DFT results

When PtVO4 (space group Cmmm) is calculated with r2SCAN+U, the density is 8.29 g/cm³ and the energy above competing phases is 6 meV/atom.